DFT results

## amorphous SiO2 surface carrying 4.1 × 10¹⁴ OH/cm², band of the symmetric C-H stretch of CH2 bonded to C and N (one mode per cell) at the reacting site after the step O-H* + O-Hf(NEtMe)3* → (O)2Hf(NEtMe)2* + HNEtMe (earlier: Hf(NEtMe)4 binds at O-H and loses NEtMe as HNEtMe), 1.5 nm² surface cell
r2SCAN+rVV10 results
remark: one small patch, and a learned potential made the glass; the product may have lower forms
d_avg of the bonds involved in the stretching mode: 1.100 Å
Cartesian interatomic force constant along the bond: 27.8 eV/Å²

## C at the coincidence interface of Ru(0001) with Ti-terminated TiN(111), one solute atom per 1.01 nm², matched at 16:13 surface cells, rotated by 13.9°, TiN strained by 0.3% and 0.3%
DFT-r2SCAN results
remark: not checked against measurements; an idealized interface, with no sites tried inside the TiN
segregation energy at the most stable site, relative to an interstitial site in bulk Ru (negative = favorable segregation): -2.03 eV

## reaction (Cp)* → CHCHCHCHCH* on Si-terminated NiSi2(111)
rev-vdW-DF2 results
remark: this method missed its lab check
Ea from the adsorbed reactant: 1.66 eV

## Co(CO)3(NO) adsorbed on Ru(0001), with a full layer of H in fcc hollows, coverage 0.99 per nm², intact
r2SCAN+rVV10 results
remark: not checked against measurements; at best metastable, as a reacted form is lower in r2SCAN+rVV10
adsorption energy (negative if bound): -0.49 eV

## electron-impact ion-pair formation of Co⁺ and H⁻ from gas-phase CoH
PBE0-D3(BJ)//ωB97X-D3(BJ) results
remark: not checked against measurements
thermochemical threshold Eth(0 K): 9.53 eV

## trisilylamine adsorbed on hydroxylated rutile SnO2(110), with 4.7 terminal OH and 4.7 bridging OH per nm², coverage 0.78 per nm², intact
r2SCAN+rVV10 results
remark: at best metastable, as a reacted form is lower in r2SCAN+rVV10
length of the shortest O-H···N H-bond, measured from the surface H atom to the acceptor: 2.25 Å
largest change in d(Si–N) from the free to the adsorbed molecule: 0.010 Å

## Al2O3 on In-terminated InAs(001), As atom (bonded to 4 In at 2.67 to 2.91 Å; 1.7 Å into the InAs from the interface) in a stack
r2SCAN ΔSCF on HSE06 geometries results
remark: atoms' shifts narrowly missed their lab check; one small model of the interface
As 3d binding energy shift relative to the average inside the InAs layer: 0.05 eV

## 4H-SiC (P6_3mc), copper-on-silicon substitution, 4H polytype, charge -2, spin 1/2, on the hexagonal site of Si, about Cs symmetry, nucleus: Si with 4 C at 1.81 to 1.91 Å, 3.08 Å from the atom with the most spin, mean of 2 alike
DD-PBE0 on HSE06 geometries results
Voronoi spin population of the atom: 0.004 electrons

## amorphous HfO2 surface with an F coverage of 6.7 nm⁻², ligand transfer F* + SnCl4 → Cl* + SnFCl3, which hands Cl to a top Hf atom (originally bonded to 5 F and 1 O), 1.19 nm² supercell
HSE06-D3(BJ)//r2SCAN+rVV10 results
remark: r2SCAN+rVV10 missed its lab check on barriers; a higher saddle may lie on the way; a lower path may exist; one patch of a glass that a learned potential made; the barrier may be largely the molecule's release from another site; the surface is metastable, as it has a lower form
energy barrier from the adsorbed state: 0.92 eV
transition state energy with respect to the separated reactants: -0.35 eV
reverse reaction barrier with the products still adsorbed: 0.25 eV
effective activation energy Ea,eff (largest uphill climb from any state to a later one, desorption included): 1.83 eV

## a-InGaZnO4 at a low density of 4.75 g/cm³, In atom (neighbours O at 2.09, 2.10, 2.12 and 2.40 Å; nearest metal Ga at 3.17 Å; 2.31 Å from the defect) with the most spin in its sphere at an O vacancy (charge +1; the missing O was bonded to 3 In; nearest metals In at 2.2 Å, In at 2.3 Å, In at 3.0 Å, Zn at 3.2 Å and In at 3.7 Å)
LAK on r2SCAN geometries results
remark: not checked against measurements; a learned potential made the glass; the isotropic part lacks core polarization; this form is never the stable one in HSE06
isotropic hyperfine parameter a for In-115: 1844 MHz
¹¹⁵In hyperfine interaction along the principal axis of weakest coupling: 1802 MHz
¹¹⁵In hyperfine interaction along the principal axis of second-strongest coupling: 1808 MHz
largest-magnitude eigenvalue of the In-115 hyperfine matrix: 1922 MHz

## amorphous AlF3, reaction Al(CH3)* + F* + CH4(g) → Al(CH3)2* + HF(g) at a top Al atom (originally bonded to 5 F), 1.39 nm² supercell
rev-vdW-DF2//r2SCAN+rVV10 results
remark: not checked against measurements; a state may be metastable; one site of one small amorphous model
reaction energy of ligand uptake: 2.95 eV

## diffusion of Fe along the fcc Cu Σ5 (310)[001] symmetric tilt GB
RPBE results
remark: the same calculation in r2SCAN missed its lab check
diffusion barrier of the Fe_CuV_Cu pair along [001]: 0.59 eV
diffusion barrier of the Fe_CuV_Cu pair along [1-30]: 0.77 eV
diffusion barrier of the Fe interstitial or interstitialcy along [001]: 0.47 eV
diffusion barrier of the Fe interstitial or interstitialcy along [1-30]: 0.75 eV

## the gas-phase reaction FeCp2 + NH3 → FeCp(NH2) + CpH
transition-state theory on PBE0-D3(BJ) results
remark: not checked against measurements; the products need a change of spin; the barrier from the reactants' complex may be much higher
log10 of the rate per molecule in s⁻¹ at a co-reactant partial pressure of 100 Pa and 200 °C: -19.3
log10 of the rate per molecule in s⁻¹ at a co-reactant partial pressure of 100 Pa and 300 °C: -15.2
log10 of the rate per molecule in s⁻¹ at a co-reactant partial pressure of 100 Pa and 400 °C: -12.3

## gas-phase dissociation Fe(CO)3(NCMe) → Fe(CO)3 + MeCN, NCMe: acetonitrile
r2SCAN-D4//ωB97X-D3(BJ) results
remark: not checked against measurements
D_0: 1.41 eV

## missing O atom with 2 H atoms added, near the boundary of monoclinic HfO2(001) on amorphous SiO2, located in the monoclinic-phase HfO2, 0.5 Å off interface #2
TASK results
remark: one site in one model; shallow levels aren't counted; the passivant doesn't stay bonded at the defect; a nearby site is lower; a lower state of another sort isn't counted; includes a wider rearrangement of the stack
thermodynamically stable charge state at EF = E_VBM of monoclinic HfO2: 4 e
lowest-energy charge state with EF at the CBM of monoclinic HfO2: 0.00 e

## gaseous GeMe(CF3), name: methyl(trifluoromethyl)germanium
ωB97X-D3(BJ) results
center-to-ligand d_min(Ge–C): 1.972 Å
largest Ge–C separation between centre and ligand: 2.066 Å
angle C-Ge-C: 92 °

## amorphous In-Ga-Zn-O (In:Ga:Zn = 2:3:1), O atom (of a hydroxyl; neighbours Ga at 1.90 Å (which has 4 O), Ga at 1.98 Å (3 O); H at 1.003 Å; 1.0 Å from the defect) at interstitial H (charge -1; as a hydroxyl; nearest metals Ga at 2.5 Å, Ga at 2.7 Å, In at 2.8 Å, In at 3.0 Å and Ga at 3.2 Å)
r2SCAN ΔSCF results
remark: a learned potential made the glass; it may ionize in a larger cell; metals trap two of the electrons, and in HSE06 such forms are almost never as stable as charge +1; without the cell's charged background, about 0.2 eV higher per unit of positive charge
O 1s core-level shift (CLS) from the mean O binding energy in the pristine film: 0.73 eV

## clean (110) surface of molybdenum, Cu atom (in C10H14CuO4; bonded to O and C, and to 3 Mo of the surface) of the adsorbed product of the step Cu(acac)2 → Cu(acac)* + acac*, surface coverage 0.89 nm⁻²
r2SCAN on r2SCAN+rVV10 geometries results
remark: the product may have lower forms
ground-state q_Bader(Cu): 0.31 e
final-state Bader charge of Cu, including the core-hole charge: 0.74 e
adsorbate's uptake of Bader electrons in response to core ionisation (overstates the charge transfer): 0.71

## amorphous In-Zn-O with In:Zn = 1:3, Zn atom (bonded to 4 O; 3.62 Å from the defect) at an O vacancy (charge +2; the missing O was bonded to 3 In and 1 Zn; nearest metals Zn at 1.7 Å, In at 2.6 Å, In at 2.7 Å, In at 2.8 Å and Zn at 3.2 Å)
DFT-r2SCAN results
remark: not checked against measurements; a learned potential made the glass; includes a lasting rearrangement of the glass; without the cell's charged background, about 0.2 eV higher per unit of positive charge; with the core hole its sign may differ
initial-state contribution to the Zn 1s binding energy shift from the average over Zn atoms in the defect-free film: -0.23 eV
initial-state Zn 1s core-level binding energy shift relative to the same atom in the defect-free structure: -0.32 eV

## θ-Al2O3 (C2/m), nitrogen-on-oxygen substitution, charge +2, spin 1/2, on the O site with 3 Al at a mean 1.83 Å, about C1 symmetry, nucleus: O with 3 Al at 1.76 to 1.87 Å, 2.56 Å from the atom with the most spin
DD-PBE0 on HSE06 geometries results
¹⁷O hyperfine coupling (Axx + Ayy + Azz)/3: -7.93 MHz
anisotropic ¹⁷O hyperfine coupling constant b (A∥ = a + 2b): -4.46 MHz
¹⁷O nuclear quadrupole coupling e²Qq/h: 2.93 MHz
Voronoi spin population of the atom: 0.024 electrons

## amorphous In-Zn-O with In:Zn = 1:2, O atom (bonded to 1 In and 2 Zn; to 1 In and 3 Zn without the defect; 2.70 Å from the defect) at interstitial H (charge -1; as a hydroxyl; nearest metals Zn at 2.5 Å, Zn at 2.5 Å, Zn at 2.6 Å, Zn at 2.6 Å and In at 2.7 Å)
LAK on r2SCAN geometries results
remark: such values missed their lab check; a learned potential made the glass; it may ionize in a larger cell; metals trap two of the electrons, and in HSE06 such forms are almost never as stable as charge +1
C_Q (e²qQ/h) of ¹⁷O: 3.50 MHz

## surface reaction BOH_ads → OH_ads + B_ads on single-crystal W(110)
optB88-vdW//rev-vdW-DF2 results
remark: the same calculation in rev-vdW-DF2 missed its lab check
Ea from the adsorbed reactant: 1.24 eV

## cyclo[C(CH2CH3)(SiCl)CHCHCHCH](ad) → C2H5C5H4(ad) + SiCl(ad) reaction on the Ni termination of δ-Ni2Si(100) (unit cell with b < a < c)
r2SCAN+rVV10//rev-vdW-DF2 results
remark: the same calculation in rev-vdW-DF2 missed its lab check; a lower path, on which other bonds change too, may exist
Ea from the adsorbed reactant: 0.94 eV

## Si, molybdenum substitutional, charge -1, spin 1/2, about D2d symmetry, nucleus: Si with 4 Si at 2.35 to 2.36 Å, 5.94 Å from the atom with the most spin, mean of 4 alike
r2SCAN on HSE06 geometries results
Voronoi spin population of the atom: 0.003 electrons